First-principles data

[dielectric-dependent r²SCAN hybrid on r²SCAN geometries] Si (space group Fd-3m), W on Si's site at the perfect screw dislocation, Burgers vector 1/2⟨110⟩, line along ⟨110⟩, core structure: glide set, reconstructed with a double period, one defect per 15.4 Å of line (remark: the same calculation in r2SCAN missed its lab check): defect–dislocation binding energy for q = 0, positive for attraction = 0.91 eV
[HSE06 on r²SCAN geometries] GaAs (space group F-43m), Cd on Ga's site at the Ga core of the 30° Shockley partial, Burgers vector 1/6⟨112⟩, line along ⟨110⟩, glide plane (111), core structure: glide set, with its core atoms paired along the line, one defect per 16.0 Å of line (remark: the same calculation in r2SCAN missed its lab check in Si; includes the potential of a charged line, which depends on the cell): dislocation binding energy with the Fermi level at the middle of the band gap, positive if attractive, defect charge -1 in the bulk and +1 at the dislocation core = 0.39 eV, defect–dislocation binding energy for q = -1, positive for attraction = 0.22 eV
[r2SCAN meta-GGA] InP (space group F-43m), Ni on In's site at the In core of the 30° Shockley partial, Burgers vector 1/6⟨112⟩, line along ⟨110⟩, glide plane (111), core structure: glide set, with its core atoms paired along the line, one defect per 16.7 Å of line (remark: this method missed its lab check in Si): dislocation binding energy for a Fermi level 0.56 eV above the valence band maximum, positive if attractive = 0.90 eV, dislocation binding energy for a Fermi level 1.01 eV above the valence band maximum, positive if attractive = 0.42 eV
[r2SCAN meta-GGA] carborundum (space group P6_3mc), W on Si's site at the C core of the basal 90° Shockley partial, 4H polytype, Burgers vector 1/3⟨1-100⟩, line along ⟨11-20⟩, glide plane (0001), core structure: glide set, with the single-period reconstruction, one defect per 12.3 Å of line (remark: this method missed its lab check in Si; the clean core has a lower form, which was corrected for): dislocation binding energy for a Fermi level 0.51 eV above the valence band maximum, positive if attractive = 1.69 eV, dislocation binding energy for a Fermi level 2.07 eV above the valence band maximum, positive if attractive = 2.78 eV